Simulation summary

Calculations on the band of the antisymmetric Mo-C stretch of C bonded to Mo and O (mixed with the skeletal bend at C bonded to Mo and O; 2 modes per cell) at the reacting site after the step Mo(CO)6 → Mo(CO)5* + CO on β-Si3N4(0001) (NH2: 6.0 nm⁻², NH: 6.0 nm⁻²) (cell area 1.5 nm²) with r2SCAN+rVV10 (remark: such values missed their lab check in r2SCAN+rVV10; the product may have lower forms) yield a lower end of the band's harmonic frequency range of 398 cm-1 and an upper end of the band's harmonic frequency range of 417 cm-1. Calculations on a free-standing (100) nanofilm (thickness 1.14 nm) of Rh (metallic rhodium) (space group Fm-3m) (thickness: 6 atomic layers, adsorbate: O (ordered, top side only), coverage: 6.9 atoms/nm²) with RPBE on rescaled r2SCAN geometries (remark: not checked against measurements) yield an E_ads per O atom (vs. ½ O2, negative = exothermic, ZPE excluded) of -1.48 eV. With ωB97X-D3(BJ), we obtain for gaseous GeEt2Cl2⁺ (doublet, cation of: dichlorodiethylgermane) a zero-point energy of 3.604 eV. Calculations on w-GaN:In with In at 33.3% of cation sites ((0001)-oriented film at -3% biaxial strain, single Ga32In16N48 special quasirandom structure, monodomain) with r²SCAN (remark: not checked against measurements) yield an elastic constant C11 of 339 GPa, an elastic constant C12 of 161 GPa, an elastic constant C13 of 110 GPa, an elastic constant C33 of 384 GPa and an elastic constant C44 of 70 GPa. Calculations on the reaction N-AlMeCl* + NH2 → N-AlCl(CH2)* + NH3 (hydrogen abstraction by a radical; following N-H* + AlMe2Cl → N-AlMeCl* + CH4; the grafted Al is bonded to one N and one NH2 of the surface) on AlN(10-10) with NH2 and H coadsorbed on all surface Al and N sites, respectively (one per site) (0.93 nm² supercell) with RPBE//r2SCAN+rVV10 (remark: not checked against measurements) yield an activation energy Ea measured from the adsorbed state of 0.15 eV, a barrier height measured from the separated reactants of 0.14 eV, a backward activation energy from the adsorbed product complex of 0.66 eV and an overall energy barrier including desorption (largest rise from any state to a subsequent one) of 0.15 eV. Calculations on the gas-phase reaction Cu(NEtMe) → Cu(NHMe) + C2H4 with PBE0-D3(BJ) (remark: not checked against measurements) yield a molar enthalpy of reaction, Δ_rH_m, at 298 K of 94.9 kJ mol⁻¹ and a ΔrS(298 K, 1 bar) of 161 J/(mol K). Calculations on the gas-phase insertion Ti(N(CH3)2)2Cl2 + SiH2 → Ti(N(CH3)2)2(SiH2Cl)Cl with r2SCAN-D4//ωB97X-D3(BJ) (remark: the same calculation in ωB97M-V missed its lab check on transition metals' reaction enthalpies) yield a H(products) − H(reactants) at 298 K of -161.7 kJ mol⁻¹. With r2SCAN+rVV10, we obtain for a free-standing (10-10) film of 8 cation layers cut from wurtzite (P63mc) GaN (bare) (remark: not checked against measurements) a mean Bader charge of the cations in cation layer 1, counted inward from the surface and averaged over the two faces of 1.57 e, a mean Bader charge of the cations in cation layer 2, counted inward from the surface and averaged over the two faces of 1.61 e, a mean Bader charge of the cations in cation layer 3, counted inward from the surface and averaged over the two faces of 1.62 e and a mean Bader charge of the cations in cation layer 4, counted inward from the surface and averaged over the two faces of 1.62 e. Calculations on orthorhombic Pca2_1 ZrO2 with Al and Ge on 6.25% and 3.12% of the cation sites and compensating V_O on 1.56% of the O sites (stress-free, Zr29Al2GeO63 SQS supercell, one configuration) with r2SCAN+rVV10 (remark: the polar phase is strongly distorted) yield a crystallographic density of 5.858 g/cm^3 and an effective polar phonon frequency of 264 cm-1. Calculations on a bilayer of WSSe (S-W-Se from the bottom) on MoSSe (Se-Mo-S from the bottom) in AbA BcB stacking (anion positions in capital letters, lowest plane first, strained to remove the lattice mismatch) with r2SCAN+rVV10 (remark: not checked against measurements) yield a valence-band maximum (VBM) at Γ vs. vacuum above the slab of -4.833 eV, a VBM weight on layer 1 from the bottom of 41 %, a VBM weight on layer 2 from the bottom of 59 %, a vacuum-aligned CBM at K (top-side vacuum reference) of -3.886 eV, a layer-projected weight of the conduction band minimum (CBM) on layer 1 from the bottom of 100 % and a layer-projected weight of the conduction band minimum (CBM) on layer 2 from the bottom of 0.00 %. With ωB97X-D3(BJ), we obtain for gaseous MoF3(NH2)⁺ (doublet, cation of: amidotrifluoromolybdenum) a maximum F-Mo-N angle of 104 degrees. Calculations on vacancy–hydrogen complex with two H in one V_O in low-density amorphous InGaZnO4 (5.53 g/cm³) (mean value over the sites) with HSE06 (relaxed in HSE06) (remark: a learned potential made the glass; not checked against measurements) yield a lowest single-step barrier for H2 formation from two metal-bound H atoms in charge state 0 of 1.50 eV and a lowest single-step Ea (2 M–H → M–H + O–H, q = 0) of 1.65 eV. Calculations on C2H6 adsorbed on the Al/Ni termination of NiAl(110) with detailed balance with unit sticking on rev-vdW-DF2 (remark: this method missed its lab check on binding energies) yield a log10(kd/s⁻¹) for desorption at 200 °C of 12.1, a log10(kd/s⁻¹) for desorption at 300 °C of 12.3 and a log10(kd/s⁻¹) for desorption at 400 °C of 12.4. Calculations on a copper interstitial defect (Cu_i) in alpha-aluminium oxide (charge 0, spin 1/2, about C1 symmetry, nucleus: O with 4 Al at 1.87 to 2.00 Å, 1.89 Å from the atom with the most spin) with HSE06 (remark: this charge is never the stable one) yield an isotropic hyperfine interaction with the oxygen-17 nucleus of -30.6 MHz, an anisotropic ¹⁷O hyperfine coupling constant b (A∥ = a + 2b) of -2.31 MHz, a ¹⁷O nuclear quadrupole coupling e²Qq/h of 2.85 MHz, an asymmetry parameter η of 0.24, a Voronoi spin population of the atom of 0.017 electrons and a spin-up minus spin-down s occupation in the atom's PAW sphere of 0.003 electrons. Calculations on gaseous Rh(NH2)(OAc)2⁻ (doublet, rearranged, anion of: bis(acetato)(amido)rhodium) with ωB97X-D3(BJ) yield a Hirshfeld atomic charge of Rh of 0.32 e and a Rh Hirshfeld spin population of 0.77. With transition-state theory on ωB97M-V//PBE0-D3(BJ), we obtain for the gas-phase reaction AuMe3(PMe3) + HF → AuMe2F(PMe3) + CH4 (remark: not checked against measurements; the barrier from the reactants' complex may be much higher) a base-10 logarithm of the per-molecule reaction rate in s⁻¹ at 200 °C and p(co-reactant) = 100 Pa of -3.8, a base-10 logarithm of the per-molecule reaction rate in s⁻¹ at 300 °C and p(co-reactant) = 100 Pa of -2.7 and a base-10 logarithm of the per-molecule reaction rate in s⁻¹ at 400 °C and p(co-reactant) = 100 Pa of -1.8. With scalar-relativistic LDA, we obtain for a neutral N atom interacting with a neutral Cs atom in vacuum (state: lowest found, energy reference: free atoms) (remark: not checked against measurements) a pair potential V(r) at r = 0.2 Å of 7089.3 eV, a pair potential V(r) at r = 0.25 Å of 4372.0 eV, a pair potential V(r) at r = 0.3 Å of 2881.3 eV, a pair potential V(r) at r = 0.35 Å of 2005.6 eV, a pair potential V(r) at r = 0.4 Å of 1444.3 eV and a pair potential V(r) at r = 0.45 Å of 1055.6 eV. With DD-PBE0 on HSE06 geometries, we obtain for a gold interstitial defect (Au_i) in diamond cubic elemental silicon (charge 0, spin 1/2, about Td symmetry, nucleus: Si with 4 Si at 2.35 to 2.36 Å, 4.55 Å from the atom with the most spin, mean of 12 alike) (remark: this charge is never the stable one; probably depends on the cell's size; the isotropic part lacks core polarization) a ²⁹Si isotropic hyperfine coupling constant of -1.47 MHz and a ²⁹Si dipolar hyperfine coupling T (A∥ = a_iso + 2T) of -0.84 MHz. Calculations on Cl on C's site in C (space group Fd-3m) (charge +2, spin 1/2, about C3v symmetry, nucleus: C with 4 C at 1.51 to 1.55 Å, 4.29 Å from the atom with the most spin, mean of 3 alike) with r2SCAN on HSE06 geometries yield a Voronoi spin population of the atom of 0.006 electrons. With r2SCAN on r2SCAN+rVV10 geometries, we obtain for the reaction Si-O + HF → Si-F + H-O of one molecule with one Si-O bond in amorphous SiO2 (densified) (attack at the Si of one SiO4 unit, 1.64 Å bond picked for low final-state energy, leaving O shared by 2 Si with a bridging angle of 123°) (remark: barely checked against measurements; the glass is a bond-switching model; probably about 0.2 eV too low, to judge by coupled cluster on molecules; a higher saddle may lie on the way) an energy of the activated complex relative to the free gas and the bare glass of 0.70 eV and an activation energy Ea from the lowest-energy pre-reaction state at the bond of 0.50 eV. With transition-state theory on PBE0-D3(BJ), we obtain for the gas-phase reaction BH2(NEtMe) → BH3 + MeN=CHMe (remark: not checked against measurements; the saddle lies below the separated products) a base-10 logarithm of the high-pressure limiting rate constant (in s⁻¹) at 200 °C of -9.6, a base-10 logarithm of the high-pressure limiting rate constant (in s⁻¹) at 300 °C of -5.6 and a base-10 logarithm of the high-pressure limiting rate constant (in s⁻¹) at 400 °C of -2.7. With PBE0-D3(BJ)//ωB97X-D3(BJ), we obtain for the gas-phase dissociative ionization e⁻ + CuCp(PMe3) → Cu(PMe3) + Cp⁺ + 2 e⁻ (remark: not checked against measurements) a thermodynamic threshold energy at 0 K of 11.82 eV. With RPBE, we obtain for S diffusion along the Σ5 (210)[001] symmetric tilt grain boundary in fcc Cu (remark: the same calculation in r2SCAN missed its lab check) an energy barrier for migration along [001] of the pair formed by S on a Cu site and a Cu vacancy of 0.38 eV, an energy barrier for migration along [1-20] of the pair formed by S on a Cu site and a Cu vacancy of 0.78 eV, a barrier to sulfur migration by an interstitial or interstitialcy mechanism along [001] of 0.36 eV and a barrier to sulfur migration by an interstitial or interstitialcy mechanism along [1-20] of 0.79 eV. Calculations on t-phase HfO2 (space group P42/nmc) (lattice-matched to the polar phase's (001) plane under -3% biaxial strain, in its own preferred orientation by energy) with LDA (remark: not checked against measurements) yield an average high-frequency dielectric constant ε∞ of 5.23.